Q: What does r²SCAN+rVV10 give for the band of the umbrella of SiH3 bonded to Ge (mixed with the umbrella of SiH3 bonded to Si; one mode per cell) at the reacting site after the step Si2H6(g) → SiH3* + SiH3* (at two bonded surface atoms (bare Si and bare Ge)) on otherwise H-covered Si(110) (1.3 nm² cell) (remark: the product may have lower forms)?
A: The fraction of the band's vibrational character from the assigned motion is 61 %.

Task: estimate the r²SCAN+rVV10 result for the band of the skeletal bend at CH bonded to two C and O (mixed with the rock of CH3 bonded to C; skeletal bend at Hf bonded to two Cl and three O; 2 modes per cell) at the reacting site after the step O-HfCl3* + iPrOH → O-HfCl2(OiPr)* + HCl (earlier: HfCl4 binds at O-H and loses Cl as HCl) on α-cristobalite SiO2(101) surface with 4.9 single silanol groups per nm² (simulation cell of 1.6 nm²) (remark: the product may have lower forms).
Answer: fraction of the band's vibrational character from the assigned motion 30 %

Q: What does r²SCAN+rVV10 give for the band of the Ga-F stretch of F bonded to Ga and W (mixed with the Zn-O stretch of OH bonded to two Zn; one mode per cell) at the reacting site after the step O-H* + WF6 → O-WF5* + HF on amorphous InGaZnO4 surface model (OH coverage = 6.9 nm⁻²) (simulation cell of 1.2 nm²) (remark: one small patch, and a learned potential made the glass; the product may have lower forms; less sure, as it couples to atoms that were held)?
A: The fraction of the band's vibrational character from the assigned motion is 36 %.